First-principles data

clean W(110), surface W atom (bonded to 10 W, and to N and C of the adsorbate; 0.1 Å above the adsorbate-free surface's top heavy atom) beside reacted Hf(NMe2)4 (split into C8H23HfN4 (on W) and H (on W)), coverage 0.88 per nm² by r2SCAN ΔSCF on r2SCAN+rVV10 geometries (remark: its lab check passed, but had no case like this; other products may be lower) => core-level W 4f7/2 binding energy (from the Fermi level, calibrated to one measured line) 31.42 eV, core-level W 4f7/2 binding-energy shift (relative to the substrate's own line) 0.03 eV, initial-state part of the W 4f7/2 shift (relative to the substrate's own line) 0.11 eV, final-state (screening) part of the W 4f7/2 shift (relative to the substrate's own line) -0.08 eV